Computed values

Calculations on the Ga solute atom at the (110) surface of molybdenum (Mo) (No. 229) (unreconstructed vicinal (5 4 -1) surface, steps along [1-11], terrace width 11.5 Å, one Ga per 8.1 Å of step length, Ga adatom at a terrace site) with PBEsol yield a height relative to the unrelaxed terrace of 1.87 angstrom and a d<sub>min</sub>(Ga-Mo) of 2.54 angstrom.
With PBEsol, we obtain for the solute Si on the (111) surface of Rh (Fm-3m) (unreconstructed, with the B step (close-packed, with a triangular microfacet), on the vicinal (332) surface with terraces 12.3 Å wide, one Si per 8.0 Å of step, with Si as an adatom on the terrace, in an hcp hollow) a height relative to the unrelaxed terrace of 1.62 angstrom and a d<sub>min</sub>(Si-Rh) of 2.30 angstrom.